Calculated properties

Formula  Symmetry  Functional  Result
BaLa2VO5  Immm, no. 71  r²SCAN+U  hole mass (along a) 6.6 m_e; hole mass (along c) 16 m_e; hole mass (along b) 39 m_e
Pb3Te2Cl2  C2/m, no. 12  r²SCAN+rVV10  hole mass (along b) 0.18 m_e; hole mass (at 2° from a) 0.54 m_e; hole mass (at 2° from the normal to the ab plane) 5.2 m_e
C12H10Dy2O16  P-1, no. 2  r²SCAN+rVV10  hole mass (at 11° from a) 2.2 m_e; hole mass (at 5° from [111]) 6.2 m_e
Cs2B12I12  R-3, no. 148  r²SCAN+rVV10  hole mass (in the ab plane) 3.5 m_e
K2Eu(CO3)2  R-3m, no. 166  DFT (r2SCAN)  hole mass (in the ab plane) 34 m_e
CuFe2(AsO4)2(OH)2  P-1  r²SCAN+U  hole mass (at 9° from [111]) 14 m_e; hole mass (at 21° from [1−1−1]) 25 m_e
Cs2Pm2PaSe6  C2/m, no. 12  r²SCAN+rVV10  hole mass (along a) 44 m_e
CuPuCl4  C2/c  r²SCAN+rVV10  hole mass (at 3° from [101]) 15 m_e
Ca3(SO4)3·2H2O  C2, no. 5  DFT (r2SCAN)  hole mass (at 12° from c) 7.8 m_e; hole mass (at 12° from the normal to the bc plane) 18 m_e; hole mass (along b) 22 m_e
TlCl2  I41/a, no. 88  r²SCAN+rVV10  hole mass (in the ab plane) 7.7 m_e; hole mass (along c) 4.5 m_e
dibarium germanate  Pnma, no. 62  DFT (r2SCAN)  hole mass (along b) 0.97 m_e; hole mass (along c) 3.1 m_e; hole mass (along a) 7.5 m_e
Bi6MgO8(SO4)2  C2  DFT (r2SCAN)  hole mass (at 4° from the normal to the ab plane) 2.9 m_e; hole mass (along b) 9.3 m_e; hole mass (at 4° from a) 22 m_e
AgGaTeS  I212121, no. 24  r²SCAN+rVV10  hole mass (along a) 0.48 m_e; hole mass (along c) 0.58 m_e; hole mass (along b) 2.9 m_e
MgZnGeO4  P4122, no. 91  DFT (r2SCAN)  hole mass (in the ab plane) 1.5 m_e; hole mass (along c) 3.4 m_e
Sr2Ca2As2O  I4/mmm, no. 139  r²SCAN+rVV10  hole mass (in the ab plane) 0.36 m_e; hole mass (along c) 8.7 m_e
SnP4O12  C2/c  DFT (r2SCAN)  hole mass (along c) 4.4 m_e; hole mass (along b) 30 m_e; hole mass (normal to the bc plane) 47 m_e
NaTaVO5  C2/c  r²SCAN+U  hole mass (at 4° from [101]) 6.9 m_e; hole mass (along b) 35 m_e
Y3CuGeSe7  P63, no. 173  DFT (r2SCAN)  hole mass (in the ab plane) 0.72 m_e; hole mass (along c) 3.3 m_e
NbV3(PO4)6  P1, no. 1  r²SCAN+U  hole mass (at 19° from the normal to the ac plane) 14 m_e; hole mass (at 20° from [10−1]) 22 m_e
K2MgZr2S6  C2/m, no. 12  r²SCAN+rVV10  hole mass (along b) 0.51 m_e; hole mass (along a) 0.59 m_e; hole mass (normal to the ab plane) 20 m_e
RbH2PO2  Pnma  DFT (r2SCAN)  hole mass (along a) 2.9 m_e; hole mass (along b) 13 m_e; hole mass (along c) 22 m_e
Na2LiHoCl6  R3, no. 146  r²SCAN+rVV10  hole mass (in the ab plane) 6.2 m_e; hole mass (along c) 2.5 m_e
trilithium vanadate  Pmn21, no. 31  DFT (r2SCAN)  hole mass (along c) 4.4 m_e; hole mass (along a) 5.5 m_e; hole mass (along b) 5.7 m_e
In4Se3S  P63mc, no. 186  r²SCAN+rVV10  hole mass (in the ab plane) 1.9 m_e; hole mass (along c) 0.13 m_e
CsRbCdBr4  P21/m, no. 11  r²SCAN+rVV10  hole mass (along b) 0.43 m_e; hole mass (along a) 7.0 m_e; hole mass (normal to the ab plane) 12 m_e
C16H14N4NiO6S4  P-1  r²SCAN+rVV10  hole mass (at 7° from a) 11 m_e; hole mass (at 16° from b) 21 m_e
Hf3ZrO8  P1  DFT (r2SCAN)  hole mass (at 4° from the normal to the ab plane) 1.2 m_e; hole mass (at 4° from b) 2.7 m_e; hole mass (at 3° from the normal to the bc plane) 7.2 m_e
RbAuCl2  P63/mmc, no. 194  r²SCAN+rVV10  hole mass (in the ab plane) 12 m_e; hole mass (along c) 1.3 m_e
K2O2  Immm  DFT (r2SCAN)  hole mass (along b) 4.2 m_e; hole mass (along a) 4.9 m_e; hole mass (along c) 8.5 m_e
Cs3GdV2O8  P-3m1, no. 164  DFT (r2SCAN)  hole mass (in the ab plane) 7.6 m_e; hole mass (along c) 3.2 m_e
PrNpO2I2  P4mm, no. 99  r²SCAN+rVV10  hole mass (in the ab plane) 17 m_e
CaGa2VO6  C2/c  r²SCAN+U  hole mass (at 5° from a) 8.3 m_e